Computed values

formula  space group  case  theory  result
MgZn2S2Se  P3m1  +3% biaxial strain in the (0001) plane  vdW-DF-C09  energy difference ΔE with respect to the unstrained lattice 14.64 meV/atom; average in-plane normal stress (+ tensile, − compressive) 3.321 GPa
HfMn6Sn6  P6/mmm  ferromagnetic (0001) planes stacked antiferromagnetically  DFT (PBEsol)  average volume per atom 16.7 Å³/atom